Computed values

amorphous InZnO_x (In/Zn = 1/2), Zn atom (bonded to 4 O at 1.90 to 2.01 Å), no defects, quench #3
functional: r²SCAN with semicore states
remark: such values missed their lab check; a learned potential made the glass
zinc-67 quadrupolar coupling C_Q: -17.1 MHz

amorphous GaZnO_x (Ga/Zn = 2/1), Zn atom (bonded to 4 O; 3.34 Å from the defect) at an O vacancy holding one H (charge -1; as H on metal; the missing O was bonded to 2 Ga and 1 Zn; nearest metals Ga at 1.8 Å, Ga at 1.9 Å, Ga at 3.1 Å, Ga at 3.1 Å and Zn at 3.3 Å)
functional: r2SCAN
remark: such values missed their lab check; a learned potential made the glass; metals trap two of the electrons
zinc-67 quadrupolar coupling C_Q: 13.1 MHz
η (EFG): 0.24

In-Ga-Zn oxide (amorphous, 2:1:3 metal atomic ratio), Zn atom (bonded to 5 O; 2.53 Å from the defect) at interstitial H (charge -1; as a hydroxyl; nearest metals In at 2.3 Å, In at 2.5 Å, Zn at 2.5 Å, Zn at 2.6 Å and Zn at 2.7 Å)
functional: HSE06 on r²SCAN geometries
remark: such values missed their lab check; a learned potential made the glass; metals trap two of the electrons, and in HSE06 such forms are almost never as stable as charge +1
zinc-67 quadrupolar coupling C_Q: 12.4 MHz

amorphous GaZnO_x (Ga/Zn = 1/2), Zn atom (bonded to 4 O at 1.94 to 2.02 Å) (the higher in coupling of 2 such), no defects, quench #7
functional: r²SCAN with semicore states
remark: such values missed their lab check; a learned potential made the glass
zinc-67 quadrupolar coupling C_Q: 27.1 MHz

low-density amorphous InGaZnO₄ (5.53 g/cm³), Zn atom (bonded to 5 O; 2.53 Å from the defect) at interstitial H (charge +1; as a hydroxyl; nearest metals Ga at 2.3 Å, Zn at 2.4 Å, Zn at 2.5 Å, Zn at 2.5 Å and Ga at 2.9 Å)
functional: r2SCAN
remark: such values missed their lab check; a learned potential made the glass
zinc-67 quadrupolar coupling C_Q: -21.0 MHz
η (EFG): 0.71

amorphous InZnO_x (In/Zn = 1/5), Zn atom (with a share of the trapped electrons; neighbours O at 1.96, 2.02 and 2.04 Å; nearest metal In at 2.55 Å; 2.52 Å from the defect) at an O vacancy holding one H (charge -1; as H on metal; the missing O was bonded to 4 Zn; nearest metals Zn at 1.9 Å, Zn at 1.9 Å, Zn at 2.0 Å, Zn at 2.5 Å and In at 3.0 Å)
functional: HSE06 on r²SCAN geometries
remark: such values missed their lab check; a learned potential made the glass; it may ionize in a larger cell; metals trap two of the electrons, and in HSE06 such forms are almost never as stable as charge +1
zinc-67 quadrupolar coupling C_Q: -18.7 MHz
η (EFG): 0.57

amorphous InZnO_x (In/Zn = 1/3), Zn atom (bonded to 4 O; 3.62 Å from the defect) at an O vacancy (charge +2; the missing O was bonded to 1 In and 3 Zn; nearest metals Zn at 2.1 Å, Zn at 2.1 Å, In at 2.5 Å, Zn at 2.8 Å and In at 3.3 Å)
functional: LAK on r²SCAN geometries
remark: such values missed their lab check; a learned potential made the glass
zinc-67 quadrupolar coupling C_Q: 26.6 MHz

amorphous GaZnO_x (Ga/Zn = 1/5), Zn atom (bonded to 4 O at 1.94 to 2.10 Å), no defects, quench #7
functional: r²SCAN with semicore states
remark: such values missed their lab check; a learned potential made the glass; the sign means little, as η is near 1
zinc-67 quadrupolar coupling C_Q: 26.9 MHz

amorphous Ga-Zn oxide (Ga:Zn = 1:1), Zn atom (bonded to 5 O; 2.60 Å from the defect) at interstitial H (charge +1; as a hydroxyl; nearest metals Zn at 2.5 Å, Ga at 2.5 Å, Zn at 2.5 Å, Zn at 2.6 Å and Ga at 2.8 Å)
functional: LAK on r²SCAN geometries
remark: such values missed their lab check; a learned potential made the glass; includes a lasting rearrangement of the glass; the sign means little, as η is near 1
zinc-67 quadrupolar coupling C_Q: 19.7 MHz

amorphous InZnO_x (In/Zn = 1/1), Zn atom (bonded to 5 O; 3.00 Å from the defect) at interstitial H (charge -1; as H on metal; nearest metals In at 1.8 Å, In at 1.9 Å, Zn at 2.9 Å, Zn at 3.0 Å and Zn at 3.2 Å)
functional: LAK on r²SCAN geometries
remark: such values missed their lab check; a learned potential made the glass; usually not the lowest form at this charge
zinc-67 quadrupolar coupling C_Q: 26.0 MHz

amorphous InZnO_x (In/Zn = 2/1), Zn atom (bonded to 3 O; to 4 O without the defect; 2.40 Å from the defect) at an O vacancy with one H 2.8 Å away (charge -1; as H on metal; the missing O was bonded to 3 In; the metals nearest to the vacant site are In at 1.4 Å, Zn at 2.0 Å, Zn at 2.4 Å, In at 2.5 Å and Zn at 3.2 Å)
functional: HSE06 on r²SCAN geometries
remark: such values missed their lab check; a learned potential made the glass; the structure isn't a minimum in HSE06; it may ionize in a larger cell; metals trap two of the electrons, and in HSE06 such forms are almost never as stable as charge +1
zinc-67 quadrupolar coupling C_Q: 40.8 MHz

In-Ga-Zn oxide (amorphous, 2:1:2 metal atomic ratio), Zn atom (bonded to 4 O at 1.91 to 2.03 Å), no defects, quench #7
functional: r²SCAN with semicore states
remark: such values missed their lab check; a learned potential made the glass
zinc-67 quadrupolar coupling C_Q: 29.2 MHz